| formula | theory | remark | formation energy (against CH4(g), H2O(g) and H2(g)) [eV] |
|---|---|---|---|
| CHCHCHCCCO adsorbate on Ru(101̄1) | r2SCAN+rVV10//rev-vdW-DF2 | the same calculation in rev-vdW-DF2 missed its lab check | 6.25 |